PBEsol on HSE06 geometries gives Sc on Hf's site in HfZrO4 (Pc) (polar orthorhombic phase, Hf and Zr in alternate (001) planes, charge +1, spin 1, about C1 symmetry) (remark: a lower, rearranged state exists) a total net spin on hafnium atoms of -0.02 electrons, a total net spin on oxygen atoms of 2.08 electrons, a total net spin on scandium atoms of -0.02 electrons and a total net spin on zirconium atoms of -0.04 electrons.
HSE06 gives a titanium-for-hafnium substitution next to a sulfur-for-oxygen substitution (TiHf–SO) in monoclinic HfO2 (P21/c) (defect charge -2, spin quantum number 1, O lattice site coordinated to 3 Hf, ⟨d⟩ = 2.08 Å, point symmetry approx. C1) a total net spin on hafnium atoms of 0.14 electrons, a total net spin on oxygen atoms of 0.26 electrons, a total net spin on sulfur atoms of 0.03 electrons and a total net spin on titanium atoms of 1.57 electrons.